DFT results

| compound | space group | functional | mean atomic volume [Å^3/atom] |
|---|---|---|---|
| TaWMo2P4 | Fmm2, No. 42 | vdW-DF2 | 16.1 |
| BaScGa | P4/nmm, No. 129 | DFT-HSE06 | 31.3 |
| W2RuCuAl8 | P312 | DFT-PBEsol | 14.6 |
| RbZnBi | P-6m2, No. 187 | DFT (LDA) | 33.3 |